compound  symmetry  case  theory  result
CdSiP2  I-42d  Ti substituting for Cd, 1 in 10  PBEsol+U  theoretical highest occupied to lowest unoccupied eigenvalue gap 0.282 eV
MgRh₆Si₄  P6̄m2  V_Rh (q = 0) (4-fold site), 33-atom simulation cell, with respect to the elemental phases  DFT (r2SCAN)  defect formation enthalpy ΔH_f 1.84 eV
Ir4Ni  I4/m  (100) surface, 8.9 Å film  vdW-DF3-opt2  theoretical VBM–CBM gap 0.00 eV
GeS₂ (germanium disulfide)  I4̄2d  Fe_Ge, substitution level 1/16  DFT-PBEsol  theoretical highest occupied to lowest unoccupied eigenvalue gap 0.271 eV
Zn2AlNO2  Cmc21  (100) surface, 9.5 Å film  MACE-MPA-0 (machine-learned potential)  surface energy γ 0.83 J m⁻²
Mg₆Pt₅Au  P2/m  Nᵢ (q = 0), 24-atom simulation cell, with respect to the elemental phases  DFT-PBEsol  defect formation enthalpy ΔH_f 1.52 eV
α-germanium monosulfide  -  Nb_Ge, substitution level 1/16  EV93  total spin moment per cell 3.002 Bohr magnetons; largest on-site spin moment 1.834 Bohr magnetons
SrB₂F₈  C2/m  Si_B, substitution level 1/8  DD-r²SCANH  theoretical highest occupied to lowest unoccupied eigenvalue gap 6.696 eV; total spin moment per cell 1 Bohr magnetons; largest on-site spin moment 0.306 Bohr magnetons
BaMg2AuAg  I4mm  (100) surface, 8.9 Å film  DFT-PBEsol  density of electronic states g(E) within roughly 0.2 eV on either side of the Fermi level 0.585 states/eV per atom
Li₂CdGe  Fm3̄m  -  DFT (LDA)  density of electronic states g(E) within roughly 0.2 eV on either side of the Fermi level 0.334 states/eV per atom; avg. Fermi velocity v_F 8.823 10⁵ m/s
Sn₅TeSe₅  P1̄  -  r²SCAN+SOC  density of electronic states g(E) within roughly 0.4 eV on either side of the Fermi level 0.397 states/eV per atom
LiCa₂RuO₆  P2₁/c  Li_Ru (q = 0), 40-atom host supercell  MGGAC  density of electronic states g(E) within roughly 0.4 eV on either side of the Fermi level 0.325 states/eV per atom; electron spin polarization in an energy window around E_F 25.07 %; total spin moment per cell 0.993 Bohr magnetons; largest on-site spin moment 0.684 Bohr magnetons